DFT results

formula; space group; system; theory; electron band mass [m0]
Al1 Ga5 P6; Cm; +2% biaxial (001) strain at constant perpendicular cell length; DFT (PBE); 0.16
Ge1 O6 Si2; C2; under uniaxial strain of +1.5% in the [001] direction; DFT (PBE); 0.54
ordered Sr₀.₅Ca₀.₅TiO₃; P4/mmm; -; DFT (PBEsol); 0.53
Mg1 O2 Pb1; Amm2; -; PBE+D3(BJ); 0.42